DFT results

| formula | space group | case | method | frequency at 50% cumulative lattice thermal conductivity [cm-1] | frequency at 90% cumulative lattice thermal conductivity [cm-1] |
|---|---|---|---|---|---|
| tetragonal HfGeO4 (hafnium germanate) | I4_1/a | for T = 300 K | r²SCAN | 73 | 270 |
| orthorhombic NiCu2SiS4 | Fmm2 | for T = 300 K | r²SCAN | 44 | 80 |
| monoclinic CuCaBaO3 | C2/m | for T = 300 K | r²SCAN | 60 | 218 |
| monoclinic Cu2BS3 | Cc | for T = 300 K | r²SCAN | 52 | 81 |
| trigonal FeNiAgF6 | P-31c | for T = 300 K | r2SCAN+U | 50 | 212 |
| La2Cu2O5 | C2/m | at 600 K | r²SCAN | 60 | 239 |
| trigonal GaInMgF6 | P312 | for T = 300 K | r²SCAN | 107 | 291 |
| Si3C | P-4m2 | at 600 K | r²SCAN | 141 | 237 |
| cubic magnesium silicide | - | for T = 600 K | r²SCAN | 132 | 238 |
| Ti3P-type Ta3Si | - | for T = 600 K | r²SCAN | 62 | 126 |
| La2AgGaSe5 | Cmc21 | at 300 K | r2SCAN+rVV10 | 27 | 123 |
| rhombohedral AlSiSe | R-3m | for T = 300 K | r2SCAN+rVV10 | 65 | 164 |
| orthorhombic Ca2Ge (dicalcium germanide) | Pnma | for T = 600 K | r²SCAN | 53 | 148 |
| L12 NbRu3 | Pm-3m | at 600 K | r²SCAN | 129 | 169 |
| monoclinic Ni2La2O5 | C2/c | for T = 300 K | r2SCAN+U | 51 | 203 |
| cubic HfNH | F-43m | for T = 300 K | r²SCAN | 109 | 168 |